When ZnN6 (C2) is calculated with GGA-PBEsol, the calculated smallest direct gap is 3.527 eV.